Calculated properties

PBEsol on HSE06 geometries gives interstitial Ti (Ti$_\text{i}$) in beta-Si$_{3}$N$_{4}$ (charge 0, spin 1, about Ci symmetry, nucleus: Ti with 6 N at 2.44 to 2.46 Å and 6 Si at 2.71 to 2.81 Å, part of the defect and with the most spin) (remark: not checked against measurements; this charge is never the stable one) a nuclear quadrupole coupling constant C$_{Q}$ of ⁴⁷Ti of 21.6 MHz. r2SCAN+rVV10 gives HCl-adsorbed a-HfO$_{2}$ (10.0 HCl/nm², initially bare surface) (periodic surface cell, 1.20 nm² in area) (remark: a rebuilt layer, which a real surface needn't reach; one patch of a glass that a learned potential made) a vacuum level shift relative to the unmodified surface, referenced to the electrostatic potential deep in the slab of 0.89 eV. r2SCAN with HSE06 band edges predicts that a C-on-N substitution (CN) in orthorhombic Si$_{2}$ON$_{2}$ [Cmc2$_{1}$] (remark: the carriers may be the host's own; a charge may not be stable; the host's gap may be too narrow; this method missed its lab check) has a (0/+1) charge transition level above the VBM of 0.34 eV and a (0/+1) charge transition level below the CBM of 6.27 eV. r2SCAN on r2SCAN+rVV10 geometries predicts that a surface Mo atom (bonded to 10 Mo, and to Cl of the adsorbate; level with the adsorbate-free surface's top heavy atom; one of 4 alike) beside reacted AlCl3 (split into AlCl (on Mo) and 2 × Cl (on Mo)) on pristine Mo(110) (coverage = 0.89/nm2) (remark: other products may be lower) has a ground-state Bader charge of Mo of 0.14 e, a Bader atomic charge q(Mo) in the core-hole final state, hole charge counted of -0.29 e and a spread of the Mo 3d5/2 initial-state shifts across like atoms (highest minus lowest) of 0.08 eV. DFT (PBEsol) gives Ga migration by the interstitial mechanism in MgO [Fm-3m] (path: the lowest for long-range travel, charge +3) (remark: a rival form or path lies close; not checked against measurements) an activation volume for migration (positive when the barrier increases with pressure) of 0.7 Å^3, a rate of change of the diffusion barrier with equibiaxial tensile strain in the (001) plane, lowest value over orientations of -304 meV/%, a highest slope of migration energy vs. tensile biaxial strain in the (001) plane among hop orientations of 138 meV/%, a minimum strain derivative of the migration barrier over orientations, uniaxial stress along [110] (tensile strain positive) of -152 meV/% and a largest (most positive) strain coefficient of the migration energy among orientations, under uniaxial tension along [110] of 65 meV/%. HSE06 on r2SCAN geometries predicts that an In atom (neighbours O at 1.99, 2.02, 2.09 and 2.16 Å; nearest metal In at 3.04 Å; 2.07 Å from the defect) at an O vacancy (charge +2; the missing O was bonded to 4 In; nearest metals In at 2.1 Å, In at 2.3 Å, In at 2.3 Å, In at 2.6 Å and Zn at 3.0 Å) in amorphous indium-zinc oxide (1:1 In:Zn) (remark: such values missed their lab check, which had only other elements; a learned potential made the glass) has a nuclear quadrupole interaction constant C_Q(¹¹⁵In) of -421 MHz and a quadrupolar asymmetry parameter η$_{Q}$ of 0.38. ωB97M-V//r2SCAN+rVV10 predicts that H$_{2}$S adsorbed on 4H-SiC(0001) with monolayer OH termination of the top Si atoms (molecular adsorption, coverage 1.02 nm⁻²) (remark: not checked against measurements; an idealized termination) has a ΔE$_{ads}$ (negative means binding) of -0.22 eV. r2SCAN-D4//ωB97X-D3(BJ) predicts that the gas-phase ion-pair formation e⁻ + SeMe(SMe) → Se(SMe)⁻ + CH3⁺ + e⁻ (remark: not checked against measurements) has a thermodynamic threshold energy at 0 K of 10.49 eV. RPBE gives Si-doped Σ7 (321)[$\bar{1}$11] symmetric tilt grain boundary in fcc Rh (solute coverage of one atom per 0.81 nm²) (remark: the same calculation in r2SCAN missed its lab check) a lowest segregation energy, referenced to a substitutional site in bulk Rh (negative values favour segregation) of -0.85 eV. ωB97M-V without VV10//ωB97X-D3(BJ) predicts that gaseous Ta(NtBu)(NMe2)2 (name: (tert-butylimido)bis(dimethylamido)tantalum) (remark: not checked against measurements) has an orientationally averaged static electronic polarizability of 26.9 Å^3. LC-ωPBE + transition-state theory with a kT/h prefactor gives a Si3≡Si• dangling bond near the HfSiO$_{4}$/Si(001) interface (0.6 Å into the Si from interface 1, the upper (001) face of Si against HfSiO4, total charge 0, reaction: Si• + H2O → Si-OH + H) (remark: one path at one site in one model; the released atom ends up bonded, not free; an end point may not be fully relaxed; more than one step, with one saddle converged; the path dips below its end; the products have a lower arrangement; not checked against measurements) a log10 of the ZPE-corrected reverse rate constant in s⁻¹ at 125 °C of 3.8 and a log10 of the ZPE-corrected reverse rate constant in s⁻¹ at 400 °C of 7.8. r2SCAN+rVV10 predicts that polar orthorhombic (Pca21) HfO2 with Sn on 3.12% of the cation sites and uncompensated vacancies on 1.56% of the O sites (stress-free, one quasi-random Hf31SnO63 cell) has an average AIM (Bader) charge of Sn of 1.46 e, an average AIM (Bader) charge of Hf of 2.73 e and an average AIM (Bader) charge of O of -1.36 e. rev-vdW-DF2 gives an ordered monolayer of the thiol C6H6S (R-SH → RS* + ½ H2, R = phenyl) on bare Ru(0001) (4.54 molecules per nm², 2 per cell) (remark: this kind of calculation missed its lab check; such changes were mostly too negative) a work function change upon coating of -2.22 eV. r2SCAN meta-GGA gives a Ga atom (bonded to 4 O; 3.94 Å from the defect) at interstitial H (charge +1; as a hydroxyl; nearest metals Ga at 2.5 Å, Ga at 2.6 Å, In at 2.9 Å, In at 3.3 Å and Zn at 3.5 Å) in amorphous InGaZnO_x (In/Ga/Zn molar ratio 1/3/2) (remark: such values missed their lab check; a learned potential made the glass) a C_Q(⁷¹Ga) of 10.4 MHz and a quadrupolar asymmetry parameter η$_{Q}$ of 0.61. r2SCAN+rVV10 gives a single W adatom on one layer of pseudomorphic Zn on Cu(111) (remark: the adatom is metastable, as it's lower once it enters or rearranges the surface; functionals disagree on its spin; the added element's arrangement is assumed) a place-exchange energy with a surface atom of -2.666 eV. rev-vdW-DF2 predicts that the band of the O-H stretch of OH bonded to Si (2 modes per cell) at the reacting site before the step O-H* + Si(nPr)Cl3 → O-Si(nPr)Cl2* + HCl on SiO$_{2}$ (amorphous, surface OH: 4.1 nm⁻²) (computational cell 1.5 nm² in area) (remark: one small patch, and a learned potential made the glass) has a bond length averaged over the stretching bonds of 0.970 Å.